- Ca$_{8}$As$_{2}$S$_{5}$ (C2/m, No. 12): r2SCAN meta-GGA formation energy -2.07 eV per atom